Crystal, Space group, System, measured, Theory, Remark, Result
Li2NF, P-6m2, at 5 GPa, -, WC, -, density of states within about 0.2 eV of the Fermi energy 0.101 states/eV per atom
PbZrTe₃, P6₃/mmc, -, -, r2SCAN meta-GGA, doubtful, density of states within about 0.2 eV of the Fermi energy 0.402 states/eV per atom
ordered In₀.₈Ga₀.₂Sb, R3m, -, -, PBE+D3(BJ), doubtful, density of states within about 0.2 eV of the Fermi energy 0.031 states/eV per atom
TiAl3-type VPt₃, -, -2% [110] uniaxial strain, "unstrained VPt3 (phase not stated): ordered moment 1 μB (for V, 1.7 K, atomically ordered)", DFT (PBEsol), -, density of states within about 0.2 eV of the Fermi energy 0.898 states/eV per atom; avg. Fermi velocity v_F 3.245 10⁵ m/s; spin polarization near the Fermi level 25.94 %; largest on-site spin moment 0.533 μB; strain-induced change in total energy 7.318 meV atom⁻¹; applied uniaxial stress (σ > 0 for tension) -8.388 GPa